1. Sr3V2O8 [C2], (100) surface, 13.1 Å film: BLYP (remark: doubtful: it includes the strain energy of another functional's geometry) surface energy 0.59 J/m²